Mo₂ReS₅Te [Cm] by HSE06+D3(BJ) (remark: doubtful: it includes the strain energy of another functional's geometry) → formation energy per atom -0.73 eV atom⁻¹
double perovskite Sr₂InReO₆ by DFT (PBEsol) → formation energy per atom -2.20 eV atom⁻¹
Ca₆SnSiNF [F-43m] by r2SCAN+SOC → formation energy per atom -1.34 eV atom⁻¹
Pd₆AgAl₂ [Fmmm] by hybrid DFT (HSE06) → formation energy per atom -0.68 eV atom⁻¹